amorphous In-Ga mixed oxide with a molar In-to-Ga ratio of 1:2, In atom (with a share of the trapped electrons; neighbours O at 2.22, 2.24, 2.25 and 2.31 Å; nearest metal Ga at 2.75 Å; 1.69 Å from the defect) at an O vacancy holding one H (charge -1; as H on metal; the missing O was bonded to 1 In and 2 Ga; nearest metals Ga at 1.6 Å, In at 1.7 Å, Ga at 2.1 Å, Ga at 3.2 Å and Ga at 3.8 Å) by HSE06 ΔSCF on r2SCAN geometries (remark: not checked against measurements; a learned potential made the glass; metals trap two of the electrons, and in HSE06 such forms are almost never as stable as charge +1; without the cell's charged background, about 0.2 eV higher per unit of positive charge) => In 3d BE shift vs. mean In BE of the defect-free film -0.39 eV
ZnO(10-10) (wurtzite, clean surface), surface O atom (bonded to 3 Zn, and to Zr of the adsorbate; 0.1 Å below the adsorbate-free surface's top heavy atom) beside the adsorbed product of the step Zr(NMe2)4 → Zr(NMe2)3* + NMe2*, adsorbate coverage of 0.75 per nm² by HSE06 ΔSCF on r2SCAN+rVV10 geometries (remark: its lab check passed, but had no case like this; the product may have lower forms) => EB(O 1s) (adsorbate-free surface E_vac = 0, calibrated to one experimental line) 535.41 eV, ΔBE(O 1s) vs. the substrate peak 0.03 eV
fluorinated α-phase Al2O3(0001) with 10.2 F per square nanometre, reaction Al* + 3 F* + 3 CF3COOH(g) → Al vacancy + Al(CF3COO)3(g) + 3 HF(g) at a top Al atom (originally bonded to 3 F and 3 O), surface: rebuilt, cell area: 1.37 nm² by RPBE//r2SCAN+rVV10 (remark: r2SCAN+rVV10 missed its lab check on which materials etch; the surface has many rebuilt forms, and lower ones may exist) => overall reaction energy per removed atom 3.25 eV
the aqueous oxidation of the Ge-Si bond of GeH(SiH3)F-SiH3 (a cluster model of SiGe) by HO2⁻, 3 further explicit waters, etchant at 1 mol/L, multistep oxidation by ωB97M-V/C-PCM//B3LYP-D4 (remark: this method missed its lab check; the change with temperature is unreliable; ωB97M-V's barriers for Ge and SiGe are far above those from measured etch rates) => log10 of the reaction rate per bond in 1/s from the Eyring equation at 80 °C with 1 M etchant 7.7
amorphous Ga-Zn mixed oxide with a molar Ga-to-Zn ratio of 1:2, O atom (bonded to 1 Ga and 3 Zn; 2.99 Å from the defect) at an O vacancy holding two H (charge 0; as two H on metals; the missing O was bonded to 1 Ga and 3 Zn; nearest metals Ga at 1.7 Å, Zn at 2.2 Å, Zn at 2.4 Å, Zn at 2.5 Å and Zn at 3.3 Å) by LAK on r2SCAN geometries (remark: such values missed their lab check; a learned potential made the glass; includes a lasting rearrangement of the glass) => ¹⁷O quadrupole coupling constant (C_Q) -3.51 MHz
(101)-oriented alpha-cristobalite SiO2 with 4.9 Q3 Si-OH surface sites per nm², band of the Si-O stretch of OH bonded to Si (mixed with the bend of OH bonded to Si; motion of the slab's own bonds; the lower in wavenumber of 2 such; 2 modes per cell) at the reacting site before the step B-O-H* + HfCl4 → B-O-HfCl3* + HCl (earlier: BCl3 binds at O-H and loses Cl as HCl, then H2O replaces the grafted group's Cl with OH, releasing HCl (twice)), 1.6 nm² surface cell by r2SCAN+rVV10 (remark: such values missed their lab check in r2SCAN+rVV10) => intensity-weighted ⟨ν̃_harm⟩ 907 1/cm
Mo3Si (trimolybdenum silicide) [Pm-3n], C in an interstitial position (C_i), CH4 and H2 partial pressures of 1 bar each, compound formation neglected by r2SCAN meta-GGA (remark: not checked against measurements) => log10 of the equilibrium concentration of dissolved C in atoms per host atom at 100 °C -55.5, log10 of the equilibrium concentration of dissolved C in atoms per host atom at 400 °C -28.1, log10 of the equilibrium concentration of dissolved C in atoms per host atom at 800 °C -15.2
wurtzite aluminium nitride [P6_3mc], defect pair of a B-for-Al substitution and H in an interstitial position (B_Al–H_i), net spin moment: 1 μB for charge 0, 0 μB for charge -1, metastable defect configuration for charge 0 by HISS + one-dimensional multiphonon theory with HSE06 coupling (remark: one charge is never the lowest (negative U); from an extrapolated curve; other routes probably dominate; such values missed their lab check badly, and real capture can be far faster) => direct nonradiative multiphonon hole capture cross section at room temperature, initial charge state -1 2.8e-18 cm²